a-Al₂O₃ with an OH site density of 7.2 sites/nm², reaction O-H* + Hf(OiPr)4 → O-Hf(OiPr)3* + iPrOH (Hf(OiPr)4 = tetraisopropoxohafnium), 2.22 nm² periodic slab, gas held at 10 Pa by transition-state theory on optB88-vdW//r2SCAN+rVV10 (remark: not checked against measurements; an upper limit; one patch of a glass that a learned potential made; the slab has a lower form) => Ea,des of the gaseous product at 250 °C (Arrhenius) 0.71 eV, log10(k_des/s⁻¹) of the gaseous product at 250 °C 11.1
a-HfO₂ with an OH site density of 6.7 sites/nm², reaction O-H* + Hf(MeCp)2Me2 → O-Hf(MeCp)2Me* + CH4 (Hf(MeCp)2Me2 = dimethylbis(methylcyclopentadienyl)hafnium), 1.19 nm² periodic slab, gas held at 10 Pa by transition-state theory on rev-vdW-DF2//r2SCAN+rVV10 (remark: not checked against measurements; one patch of a glass that a learned potential made) => Ea,des of the gaseous product at 250 °C (Arrhenius) 0.12 eV, log10(k_des/s⁻¹) of the gaseous product at 250 °C 11.8
amorphous SiO2 with 4.1 OH per nm², reaction O-H* + Hf(OiPr)4 → O-Hf(OiPr)3* + iPrOH (Hf(OiPr)4 = tetraisopropoxohafnium) at a full inhibitor layer of acetic acid (bound by AcOH + OH* → C2H3O2* + H2O; 3.4 per nm²), less one molecule per cell,, 1.45 nm² cell, gas at 10 Pa by transition-state theory on optB88-vdW//r2SCAN+rVV10 (remark: not checked against measurements; one patch of a glass that a learned potential made; the separated products may be too high; the slab has a lower form; with estimated vibrations) => Ea,des of the gaseous product at 250 °C (Arrhenius) 0.88 eV, log10(k_des/s⁻¹) of the gaseous product at 250 °C 9.1
amorphous Si3N4 with 4.3 NH2 and 4.3 NH per nm², reaction NH2* + EtSH → SEt* + NH3 (EtSH = ethanethiol), 1.16 nm² cell, gas at 10 Pa by transition-state theory on optB88-vdW//r2SCAN+rVV10 (remark: not checked against measurements; its edge-sharing tetrahedra may be unusually reactive; one patch of a glass that a learned potential made; the slab has a lower form) => Ea,des of the gaseous product at 250 °C (Arrhenius) 0.42 eV, log10(k_des/s⁻¹) of the gaseous product at 250 °C 10.7